TeMoO6 [P4/mmm] | r²SCAN | mean electron mass: 0.24 m_e
FeNiI2Br2, two-dimensional crystal | LDA (remark: doubtful) | work function: 5.18 eV